Computed values

With our DFT code (r²SCAN), we obtain for (Mg, In)-codoped AlN (10^15.7 and 10^19 cm⁻³, respectively) grown at 1100 °C with anion share 1 under a hydrogen partial pressure of 10^0 bar and post-annealed at 850 °C (remark: hydrogen from H2 or its compound with the anion, whichever gives it the lower chemical potential) a Fermi level at 300 K of 0.292 eV, an acceptor level of 0.309 eV and a supersaturation of -0.370 eV.

Calculations on Pt on As-terminated Si(110) with our DFT code (LDA) yield an electron barrier of 1.06 eV and a log10 of the density of mid-gap states of 14.53 per eV and cm².

With DD-r²SCANH with spin-orbit coupling, we obtain for anti-CdCl2-type Cs2O [R-3m] a calculated band gap of 3.15 eV. Experimentally, it has a band gap of 2.0 eV (n-type).

With PBE, we obtain for fluorite-type AuAl2 a calculated band gap of 0.00 eV. Experimentally, it has a band gap of 0 eV (a metal, no gap).

Calculations on Si: the Si(001) surface with 1 Cl, 2 F and 1 H added, structure d5163c with our DFT code (PBEsol) yield an energy from the start of -0.15 eV.

With r²SCAN+rVV10, we obtain for the (011) surface of Lu2HgS4 [Pnma] a surface energy of 0.84 J/m2.

Calculations on the (001) surface of Np2Ni3As4 [Pm] with RPBE yield an adsorption energy of H by RPBE of -0.25 eV.

With RPBE, we obtain for Os/Ru(0001) (ε = −1%, T = 50 °C, p = 5 Pa) (remark: counted from water less hydrogen) an energy of adsorbed O of 0.09 eV.

With r2SCAN, we obtain for K5NO4(NO3)2 [Imm2] a density of 2.51 g/cm³, an energy above competing phases of 51 meV/atom and a cohesive energy of 3.66 eV/atom.

With HSE (25% exact exchange, 33% in cubic BN) defect energies in mass action, we obtain for diamond (C) doped with boron to 10^19.7 cm⁻³ at a growth temperature of 1700 °C (remark: an upper limit) a log10 of the compensating charge per cm³ of 12.

With r²SCAN+rVV10, we obtain for Rb4ICl3 [Im-3m] a calculated least direct gap of 5.00 eV.

Calculations on Cu2ZnHfTe4 [P-42m] with r²SCAN+D4 yield a net moment of 0.00 μB/atom.

Calculations on Pt2InSb [Pmmn] with r2SCAN yield a net moment of 0.00 μB/atom.

With r2SCAN, we obtain for chalcopyrite ZnSiAs2 [I-42d] a density of 4.71 g/cm³, an energy above competing phases of -106 meV/atom and a cohesive energy of 3.25 eV/atom. Measurements on it find a density of 4.7 g/cm³ (chalcopyrite).

Calculations on KNbO2 [P63/mmc] with HSE06 yield a calculated band gap of 1.84 eV.

With r2SCAN, we obtain for the (201) facet of LaPt2Si2 [P4/nmm] a work function of 3.68 eV.

Calculations on Tb5Ni2In [I4/mcm] with BEEF-vdW (remark: 4f moments left out) yield a net moment of 0.00 μB/atom.

Calculations on CsCu4Au6 [P-31m] with PBE yield a calculated band gap of 0.00 eV.

With r²SCAN+rVV10, we obtain for CsCl-type RhIn [Pm-3m] an energy of formation of -0.53 eV/atom.

With our DFT code (r²SCAN), we obtain for ⅔ F + ⅓ OH on the Si face of 3C-SiC(111) an ionisation potential of 7.21 eV.

With VASP (PBE+U), we obtain for Ca in 10 nm of Ga21In15N36 a level above the valence edge of 0.4558 eV, a barrier to electron capture of 0.584 eV and a log10 of the SRH lifetime of -3.97 s.

Calculations on the neutral Vac_Se defect in CuScSe2 [P3m1] with r2SCAN yield a change of the net moment by a vacancy of 0.00 μB.

With r2SCAN, we obtain for Tb3Ni2Cd3 [Amm2] a volume of 21.8 Å³/atom.

Calculations on CoTh2N3 [Immm] with r²SCAN+rVV10 yield a largest atomic moment of 0.39 μB, a magnetisation of 0.00 T, a size of the spin polarisation at Fermi level of 0.0 % and a lead of parallel spins over the best other order of -7 meV per magnetic atom.